DFT results

ordered Mg₀.₅Cd₀.₂₅Zn₀.₂₅Se₀.₅S₀.₅ in Amm2, no. 38
functional: r2SCAN
ΔEf: -1.19 eV atom⁻¹

Cd₂PbO₄ in C2/m, no. 12
functional: r2SCAN
ΔEf: -1.11 eV atom⁻¹

La₂CuSi in Pmm2, no. 25
functional: mBEEF
ΔEf: -0.38 eV atom⁻¹

CdHgVO₄ in Cm, no. 8
functional: PBEsol
ΔEf: -1.39 eV atom⁻¹

ordered In₀.₂₅Al₀.₇₅P₀.₅Sb₀.₂₅As₀.₂₅ in Amm2, no. 38
functional: HSE06
ΔEf: -0.44 eV atom⁻¹

SrMg₂Se₃ in Immm, no. 71
functional: vdW-DF2
ΔEf: -1.63 eV atom⁻¹

Cd3InAlS6 in R3m
functional: LDA
ΔEf: -0.69 eV atom⁻¹

C₄Nb₇Mo in P3m1, no. 156
functional: vdW-DF-cx
remark: doubtful: it includes the strain energy of another functional's geometry
ΔEf: -0.52 eV atom⁻¹

FeCuS in P4/nmm, no. 129
functional: LDA
ΔEf: -0.23 eV atom⁻¹

NaAsSe₂ in R-3m, no. 166
functional: r2SCAN
ΔEf: -0.58 eV atom⁻¹

Sc3C2 in R-3m
functional: r2SCAN
ΔEf: -0.65 eV atom⁻¹

LiAg₄H₅ in I4/m, no. 87
functional: SevenNet-l3i5 (machine-learned potential)
ΔEf: 0.16 eV atom⁻¹